DFT results

Formula	Symmetry	Theory	Magnetization M [μ_B/atom]
PdNiCsF$_5$	Imma	r2SCAN+rVV10	0.00